TiV intermetallic (space group #11), (100) slab; the study of adsorption in HSE06+D4 (starting from r2SCAN's structures); adsorption energy of H by HSE06+D4: -1.29 eV; adsorption energy of OH by HSE06+D4: -2.44 eV; adsorption energy of H less that of OH by HSE06+D4: 1.15 eV
WRh3 (space group P63/mmc), (0001) surface; the study of adsorption in HSE06+D4 (starting from r2SCAN's structures); adsorption energy of H by HSE06+D4: -1.02 eV
potassium hexafluorohafnate (K₂HfF₆) (space group #15), (021) slab; the study of adsorption in HSE06+D4 (starting from r2SCAN+rVV10's structures); adsorption energy of H by HSE06+D4: 2.65 eV
Ta2Cu (space group I4/mcm), (211) surface; the study of adsorption in HSE06+D4 (starting from r2SCAN's structures); adsorption energy of H by HSE06+D4: -1.12 eV
Ti₃SiN (space group #123), (001) slab; the study of adsorption in HSE06+D4 (starting from r2SCAN's structures); adsorption energy of H by HSE06+D4: -0.79 eV
yttrium nickel sulfide (Y₅NiS₄) (space group #12), (101) slab; the study of adsorption in HSE06+D4 (starting from r2SCAN's structures); adsorption energy of H by HSE06+D4: -1.13 eV; adsorption energy of CO by HSE06+D4: -2.51 eV; adsorption energy of H less that of CO by HSE06+D4: 1.38 eV
aluminum titanium nitride (AlTiN₂) (space group #123), (001) slab; the study of adsorption in HSE06+D4 (starting from r2SCAN's structures) (remark: on one of two sides that nearly tie); adsorption energy of H by HSE06+D4: -0.70 eV; adsorption energy of OH by HSE06+D4: -1.80 eV; adsorption energy of H less that of OH by HSE06+D4: 1.09 eV
Ruddlesden–Popper Ba₃Sn₂O₇, (001) slab; the study of adsorption in HSE06+D4 (starting from r2SCAN's structures) (remark: at this coverage); adsorption energy of H by HSE06+D4: 0.815 eV